Calculated properties

Compound; Case; Theory; Remark; Result
the reaction Ru(acac)* + O* → Ru* + CH3C(O)2CHC(CH3)O* on Ru(0001); acac: acetylacetonate; RPBE//rev-vdW-DF2; this method puts whole depositions too far uphill; reaction energy with each species adsorbed separately 1.66 eV
surface reaction N2H4* + F* ⟶ NH2NH* + HF* on the Mo(321) slab; -; optB88-vdW//rev-vdW-DF2; not checked against measurements; reaction energy with each species adsorbed separately 1.05 eV
methylated amorphous SiO2 (a model of SiOCH), with 2.8 Si-CH3 and 1.4 OH per nm², carrying the product of O-H* + Ru(C6H6)(chd) → O-Ru(C6H6)(chd·H)*; reaction Ru(C6H6)(chd·H)* + H2 → Ru(chd·H)(H2)* + C6H6 (with further changes of bonds), A = 1.45 nm² per cell; rev-vdW-DF2//r2SCAN+rVV10; "not checked against measurements; one patch of a glass that a learned potential made; other bonds change too; the slab may have a lower form"; "ΔE, separated reactants → adsorbed products 0.66 eV; net reaction energy with reactants and products at infinite separation 1.12 eV; desorption energy E_des of the gas-phase product 0.46 eV"